We ran TASK on a germanium vacancy close to the interface between SiO2 and Si0.75Ge0.25(110) strained to the Si lattice constant (8.7 Å into the Si0.75Ge0.25 from interface 1, at a site bonded to 2 Ge + 2 Si) (remark: one site in one model; shallow levels aren't counted) and found that its energetically favoured charge state with EF at the top of the Si0.75Ge0.25 valence band is 0.00 e and its charge state with the lowest formation energy for EF at the CBM of Si0.75Ge0.25 is -2 e.

We ran HISS on the Ge interstitial near the interface between HfO2/SiO2 and Si0.75Ge0.25(001) strained to Si (0.9 Å into the Si0.75Ge0.25 from interface 4, the lower (001) face of Si0.75Ge0.25 against SiO2, bonded to 3 O at charge +2, bonded to 2 Si at charge -1) (remark: one site in one model; shallow levels aren't counted) and found that its energetically favoured charge state with EF at the top of the Si0.75Ge0.25 valence band is 1 e and its charge state with the lowest formation energy for EF at the CBM of Si0.75Ge0.25 is 0.00 e.

When interstitial H near the interface of pseudomorphic Si on Si0.75Ge0.25(001) (4.1 Å into the Si0.75Ge0.25 from interface 1, bonded to 2 Si at charge +1, bonded to 1 Si at charge -1) is calculated with r²SCAN (remark: one site in one model; shallow levels aren't counted), the energetically favoured charge state with EF at the top of the Si0.75Ge0.25 valence band is 1 e and the charge state with the lowest formation energy for EF at the CBM of Si0.75Ge0.25 is -1 e.